First-principles data

According to r2SCAN+D4, TiGeTeSe₂ in Pnma, no. 62 has a cell volume per atom of 26 A^3/atom.